Calculated properties

r²SCAN+rVV10 predicts that SrAlSiH (P3m1) has a calculated density of 3.15 g/cm3, an energy above the lowest-energy combination of other phases of -57 meV atom⁻¹ and a cohesive energy Ec of 3.75 eV atom⁻¹.
r²SCAN gives Sr6NiIn2 (Immm) a calculated density of 3.93 g/cm3 and a cohesive energy Ec of 2.46 eV atom⁻¹.